According to r2SCAN-D4/SMD//B3LYP-D4, OH⁻-induced splitting of SiH2(OH)-GeH3 (SiGe model cluster) at its Si–Ge bond under aqueous conditions (3 added explicit waters, c(etchant) = 1 mol/L, along the associative path) (remark: this method missed its lab check; ωB97M-V's barriers for Ge and SiGe are far above those from measured etch rates) has a ΔG‡(25 °C, largest rise from reactants or any earlier minimum) of 57.3 kJ mol⁻¹ and a decadic logarithm of the Eyring–Polanyi rate per bond in s⁻¹ at 25 °C with etchant at 1 mol dm⁻³ of 2.8. According to PBE0-D3(BJ)/SMD//B3LYP-D4, Ge-Si bond breaking by H3PO4(aq) in SiGe modeled as a GeH2(SiH3)-SiH3 cluster (with 3 extra water molecules treated explicitly, 1 mol L⁻¹ etchant, direct pathway involving no adduct) (remark: this method missed its lab check; ωB97M-V's barriers for Ge and SiGe are far above those from measured etch rates) has a ΔG‡(25 °C, largest rise from reactants or any earlier minimum) of 179.5 kJ mol⁻¹ and a decadic logarithm of the Eyring–Polanyi rate per bond in s⁻¹ at 25 °C with etchant at 1 mol dm⁻³ of -18.7. According to ωB97M-V/SMD//B3LYP-D4, HF2⁻-induced Si–Si bond breaking in water at a Si(OH)F-Si edge position of the H-passivated Si10 cage mimicking Si(100) (3 added explicit waters, c(etchant) = 1 mol/L, along the associative path) (remark: this method missed its lab check) has a ΔG‡(25 °C, largest rise from reactants or any earlier minimum) of 27.7 kJ mol⁻¹, a decadic logarithm of the Eyring–Polanyi rate per bond in s⁻¹ at 25 °C with etchant at 1 mol dm⁻³ of 7.9 and a log_10 of the per-bond second-order Eyring rate constant (M⁻¹ s⁻¹) at 25 °C in the dilute limit of 7.9. According to ωB97M-V/SMD//B3LYP-D4, W-O bond breaking by H3PO4(aq) in WO3 modeled as a WO2(OH)-OWO2OH cluster (3 addl. explicit H2O, 1 M etchant, alt. path (not lowest found), ligand association at the metal first) (remark: this method missed its lab check; the metal has fewer neighbors than in many solids, so may react far more easily than its film; the metal may hold too few waters; ωB97M-V's barriers on metals are below measured ones; forms with a further bridge, which can be much lower, were left out) has a ΔG‡(25 °C, largest rise from reactants or any earlier minimum) of 45.1 kJ mol⁻¹.